When the gas-phase dissociation SnMe(OMe)2⁺ → Sn(OMe)2⁺ (rearranged) + CH3 is calculated with ωB97M-V//ωB97X-D3(BJ) (remark: not checked against measurements), the dissociation energy at 0 K is 2.12 eV.
We ran LAK ΔSCF on r²SCAN geometries on a Zn atom (neighbours O at 1.88, 1.89 and 1.93 Å; nearest metal Ga at 2.77 Å; 2.05 Å from the defect) at an O vacancy (charge +2; the missing O was bonded to 1 In and 3 Zn; nearest metals Zn at 1.9 Å, Zn at 2.1 Å, In at 2.2 Å, Zn at 2.5 Å and Zn at 3.6 Å) in amorphous In-Ga-Zn oxide (In:Ga:Zn = 1:1:4) (remark: not checked against measurements; a learned potential made the glass; without the cell's charged background, about 0.2 eV higher per unit of positive charge) and found that its core-level Zn 2p binding-energy shift (relative to its element's mean in the defect-free film) is 1.06 eV.